Computed values

With r2SCAN meta-GGA, we obtain for the (011) face of Co5Mo6Si7 (Ama2) (spin-restricted) an E_surf of 2.19 J/m^2.

Calculations on Ag2Mg (Immm) (spin-restricted) with r2SCAN meta-GGA yield a heat of formation of -0.14 eV per atom.